DFT results

Calculations on Rh3PtZn4 [P4/mmm] with r2SCAN yield a N(EF) of 0.35 per eV per atom. With r2SCAN, we obtain for Ta6Mn5Co [Immm] a N(EF) of 0.26 per eV per atom.